DFT results

Ti6Co7Al16 (space group Fm-3m), (111) surface, ending in 3 Ti over 3 Al | r2SCAN | work function φ 4.00 eV
tetragonal GdCo<sub>2</sub>Si<sub>2</sub>(101) (space group I4/mmm, tetragonal), terminated by half a plane of Gd over Co | r2SCAN | work function φ 3.29 eV
monoclinic La<sub>3</sub>Ge<sub>3</sub>Cl<sub>2</sub>(010) (space group C2/m, monoclinic), terminated by La<sub>3</sub>Ge<sub>3</sub>Cl<sub>2</sub> over La<sub>3</sub>Ge<sub>3</sub>Cl<sub>2</sub> | r2SCAN+rVV10 | work function φ 3.63 eV
monoclinic LaMg<sub>2</sub>Ni<sub>2</sub>(010) (space group C2/m, monoclinic), terminated by LaMg<sub>2</sub>Ni<sub>2</sub> over LaMg<sub>2</sub>Ni<sub>2</sub> | r2SCAN | work function φ 3.39 eV
tetragonal Zr<sub>2</sub>CuSb<sub>3</sub>(001) (space group P-4m2, tetragonal), terminated by Sb over Zr | r2SCAN | work function φ 4.66 eV
orthorhombic Tb<sub>6</sub>CoTe<sub>2</sub>(010) (space group Pmc2<sub>1</sub>, orthorhombic), terminated by Tb over Te | r2SCAN+rVV10 | work function φ 3.15 eV
B2 ZrPt(110), terminated by ZrPt over ZrPt | r2SCAN | work function φ 3.70 eV
α-Co<sub>3</sub>Sn<sub>2</sub>(001), terminated by Sn over 3 Co | r2SCAN | work function φ 4.42 eV
cubic MgCu<sub>2</sub>(111) (space group Fd-3m, cubic), terminated by half a plane of Mg over Cu | r2SCAN | work function φ 3.88 eV
D03 Fe<sub>3</sub>Ga(100) (space group Fm-3m, cubic), terminated by half a plane of Fe over FeGa | r2SCAN | work function φ 4.19 eV
tetragonal Mg<sub>7</sub>In(101) (space group I4/mmm, tetragonal), terminated by Mg over Mg, Mg, Mg, Mg, Mg and Mg | r2SCAN | work function φ 3.62 eV
Hf2ZrPtAu2Al3 (space group Amm2), (102) surface, ending in PtAl over Zr | r2SCAN | work function φ 4.41 eV
tetragonal ErMn<sub>2</sub>Si<sub>2</sub>(001) (space group I4/mmm, tetragonal), terminated by Si over 2 Mn | r2SCAN | work function φ 4.63 eV
hexagonal Zr<sub>5</sub>Sn<sub>3</sub>B(11-20) (space group P6<sub>3</sub>/mcm, hexagonal), terminated by Zr over 2 Sn | r2SCAN | work function φ 4.30 eV
rhombohedral HgMo<sub>6</sub>S<sub>8</sub>(11-20) (space group R-3, rhombohedral), terminated by S over MoS | r2SCAN | work function φ 5.31 eV
YIr2Si2 (space group P4/nmm), (101) surface, ending in IrSi over IrSi and IrSi | r2SCAN | work function φ 5.06 eV
HfTe3 (space group P21/m), (10-1) surface, ending in Te over 2 Te | r2SCAN+rVV10 | work function φ 4.66 eV
tetragonal Ti<sub>15</sub>TaO<sub>32</sub>(100) (space group P-4m2, tetragonal), terminated by Ti<sub>4</sub>O<sub>8</sub> over Ti<sub>4</sub>O<sub>8</sub> and Ti<sub>3</sub>TaO<sub>8</sub> | r2SCAN+U | work function φ 4.06 eV
orthorhombic LaPd<sub>5</sub>Si<sub>2</sub>(011) (space group Immm, orthorhombic), terminated by half a plane of La over Pd | r2SCAN | work function φ 3.35 eV
hexagonal Ru(10-11) (space group P6<sub>3</sub>/mmc, hexagonal), terminated by Ru over Ru and Ru | r2SCAN | work function φ 4.77 eV [measured: Ru (hexagonal close packed, P63/mmc): work function = 4.71 eV]
ScCo3C (space group Pm-3m), (110) surface, ending in ScCoC over 2 Co | r2SCAN | work function φ 3.24 eV
orthorhombic Ti<sub>3</sub>CuO(010) (space group Cmcm, orthorhombic), terminated by half a plane of O over Ti | r2SCAN | work function φ 3.80 eV
CeRu2B2(001) surface (space group Fddd), outermost layer Ru, subsurface CeB2 | r2SCAN | work function φ 3.34 eV
tetragonal Sr<sub>2</sub>Mn<sub>3</sub>As<sub>2</sub>O<sub>2</sub>(001) (space group I4/mmm, tetragonal), terminated by As over 2 Mn | r2SCAN | work function φ 5.53 eV
tetragonal ordered Ta<sub>0.25</sub>Nb<sub>0.75</sub>Ru(001) (space group P4/mmm, tetragonal), terminated by half a plane of Nb over Ru | r2SCAN | work function φ 2.76 eV
tetragonal LiGe(100) (space group I4<sub>1</sub>/a, tetragonal), terminated by Li over Ge, Li and Ge | r2SCAN | work function φ 3.66 eV
BaRh2 (space group Fd-3m), (111) surface, ending in Rh over Ba | r2SCAN | work function φ 2.48 eV
orthorhombic PdO<sub>2</sub>(010) (space group Pnnm, orthorhombic), terminated by half a plane of O over Pd, 2 O and Pd | r2SCAN | work function φ 7.58 eV
CrSi2-type TaGe<sub>2</sub>(10-10), terminated by half a plane of Ta over 2 Ge | r2SCAN | work function φ 4.27 eV
tetragonal FePd<sub>7</sub>(101) (space group I4/mmm, tetragonal), terminated by Pd over Pd and Fe | r2SCAN | work function φ 4.74 eV
tetragonal Ta<sub>4</sub>VMn<sub>5</sub>(100) (space group P4/mmm, tetragonal), terminated by Ta<sub>4</sub>V over 5 Mn | r2SCAN | work function φ 4.28 eV
Y3Ga5 (space group Pnma), (110) surface, ending in Ga over half a plane of Ga, Ga and YGa | r2SCAN | work function φ 4.15 eV